{"compound": "am-HfO₂ with a surface OH concentration of 6.7 per nm²", "system": "C atom (in C5H9O2; bonded to 2 O and C) of reacted tBuCOOH (split into C5H9O2 (on Hf) and H (on O)), at a coverage of 0.84/nm²", "method": "PBEsol ΔSCF on r²SCAN+rVV10 geometries", "remark": "not checked against measurements; one small patch, and a learned potential made the glass; other products may be lower; less sure, as electrons probably drifted into a level that the hole pulls down", "core-level C 1s binding-energy shift (relative to C bonded to 2 O and C in gaseous tBuCOOH) [eV]": -1.86}
{"compound": "InGaZnO₄ (amorphous, quench rate = 3 K/ps)", "system": "Ga atom (bonded to 4 O at 1.83 to 1.85 Å), quenched structure 1, no defects", "method": "LAK on r²SCAN geometries", "remark": "such values missed their lab check; a learned potential made the glass", "nuclear quadrupole coupling constant C_Q of ⁷¹Ga [MHz]": 23.4}
{"compound": "bulk Mo", "space_group": "Im-3m", "system": "etch reaction Mo(s) + 4 CO(g) → Mo(CO)4(g)", "method": "r²SCAN+rVV10", "overall reaction energy, normalised to the number of atoms removed [eV]": -1.61}
{"compound": "gaseous Ni(MeCp)F", "system": "name: fluoro(methylcyclopentadienyl)nickel", "method": "binary-encounter-Bethe (BEB) theory on Hartree-Fock orbitals with an ωB97M-V threshold", "remark": "not checked against measurements; its ionization threshold is unsure; Hartree-Fock's electronic state may differ from DFT's", "Maxwell-averaged electron ionisation rate coefficient ⟨σv⟩ at Te = 2 eV [m³/s]": 4e-16, "Maxwell-averaged electron ionisation rate coefficient ⟨σv⟩ at Te = 3 eV [m³/s]": 2.9e-15, "Maxwell-averaged electron ionisation rate coefficient ⟨σv⟩ at Te = 5 eV [m³/s]": 1.8e-14, "Maxwell-averaged electron ionisation rate coefficient ⟨σv⟩ at Te = 10 eV [m³/s]": 9.4e-14}
{"compound": "interstitial B at the Σ5 (310)[001] symmetric tilt grain boundary in CsCl-type NiAl", "system": "3.86 solute atoms per nm²", "method": "r²SCAN", "minimum B-Ni distance [Å]": 2.06, "minimum B-Al distance [Å]": 2.32, "expansion normal to the boundary relative to the clean boundary [Å]": 0.15}
{"compound": "4H-silicon carbide", "system": "Oᵢ center, total magnetic moment 1 μB for q = +1 and 0 μB for q = 0, metastable configuration at q = 0", "method": "r²SCAN", "remark": "the carrier changes its orbital on the way; from an extrapolated curve; such barriers missed their lab check, and real ones can be far lower", "classical barrier for hole capture at charge state 0 (configuration-coordinate diagram) [eV]": 0.31}
{"compound": "amorphous SiO2 with 4.1 OH per nm²", "system": "bis(ethylbenzene)molybdenum adsorbed on a full inhibitor layer of acetic acid (bound by AcOH + OH* → C2H3O2* + H2O; 3.4 per nm²), 1.45 nm² cell", "method": "transition-state theory on optB88-vdW//r²SCAN+rVV10", "remark": "not checked against measurements; one patch of a glass that a learned potential made; the slab has a lower form; with estimated vibrations", "Arrhenius activation energy for molecular desorption (250 °C) [eV]": 0.86, "log10 of the rate constant for non-dissociative desorption in s⁻¹ at 150 °C": 8.1, "log10 of the rate constant for non-dissociative desorption in s⁻¹ at 250 °C": 10.1, "log10 of the rate constant for non-dissociative desorption in s⁻¹ at 350 °C": 11.4}
{"compound": "isolated P⁰–Tl⁰ atom pair", "system": "lowest electronic state found, relative to the separated-atom limit", "method": "scalar-relativistic MP2", "remark": "not checked against measurements; lacks spin-orbit coupling, which matters here", "interatomic potential at 1 Å [eV]": 140.0, "interatomic potential at 1.1 Å [eV]": 89.11, "interatomic potential at 1.2 Å [eV]": 57.49, "interatomic potential at 1.3 Å [eV]": 37.24, "interatomic potential at 1.4 Å [eV]": 23.93, "interatomic potential at 1.5 Å [eV]": 15.07}